DFT results

cubic AsB in F-43m, 1/2⟨110⟩{001} edge dislocation, Burgers vector 1/2⟨110⟩, line along ⟨110⟩, glide plane (001), core structure: 5/7 ring, dipole array with cores 16 Å apart | DFT (r2SCAN) (remark: not checked against measurements; the crystal between the cell's cores is strongly sheared) | shortest B-As bond (at the As core): 1.98 Å | longest B-As bond (at the As core): 2.36 Å | As-As bond length (at the As core): 2.47 Å